{"formula": "YAlGe", "sg": "Cmcm", "xc": "DFT-r2SCAN", "rms Fermi velocity [10⁵ m/s]": 7.05}
{"formula": "LiTcN2", "sg": "P63/mmc", "xc": "DFT-HSE06", "calculated electronic band gap [eV]": 0.80}